Simulation summary

HSE06-D3(BJ)//r²SCAN+rVV10 gives the reaction C2H5* + H* → C2H6(g) (recombinative desorption) at a threefold atom at the trench's edge and the dimer atom that it bears (In-C2H5 and As-H) on otherwise adsorbate-free β2(2×4) InAs(001) (in-plane supercell area 2.96 nm²) (remark: r2SCAN+rVV10 missed its lab check on barriers; a higher saddle may lie on the way) a forward reaction barrier, Ea,fwd of 1.69 eV and a reverse barrier height with respect to the products in their adsorbed state of 2.25 eV.
r²SCAN-D4/SMD//B3LYP-D4 gives F⁻-promoted Si–O bond hydrolysis of the SiO2 cluster model Si(OSiH3)3-OH in water (associative attack at 1 molar etchant, with 3 more water molecules included explicitly) (remark: this method missed its lab check) a Δ‡G at 25 °C (greatest increase from the reactants or any preceding local minimum) of 58.2 kJ/mol and a log₁₀(k_TST/s⁻¹) per bond (25 °C, [etchant] = 1 M) of 2.6.
DFT (PBEsol) gives polar Pca2₁ HfO2 with cation-site fractions of 12.5% Al and 6.25% W (zero stress, one Hf26Al4W2O64 SQS supercell, coherent switching, oxygen moving across the cation planes, Pbcm pathway) (remark: not checked against measurements) a ferroelectric switching energy barrier of 166.0 meV per formula unit, an energy offset of the reversed-polarization state from the starting state, without dopant migration of -0.2 meV per formula unit and a Ps = ΔP/2 along the c axis of 80.6 μC cm⁻².
hybrid DFT (HSE06) gives the Fe_Y defect in cubic Y2O3 (charge +1, spin 2, on the Y site with 6 O at a mean 2.28 Å, about Ci symmetry, nucleus: O with 1 Fe at 2.24 Å and 3 Y at 2.24 to 2.29 Å, 2.24 Å from the atom with the most spin, mean of 2 alike) a smallest-magnitude principal value of the ¹⁷O hyperfine tensor of -7.62 MHz, a principal component of A(¹⁷O) with the second-largest magnitude of -7.89 MHz, a ¹⁷O A-tensor eigenvalue of largest magnitude of -20.6 MHz and a core-polarisation term of the isotropic ¹⁷O HFCC of 3.79 MHz.